crystal  space group  theory  remark  net magnetic moment μ [μB/atom]
Ba2V5Sb5  I4/m  r²SCAN  the magnetic order is undecided  0.00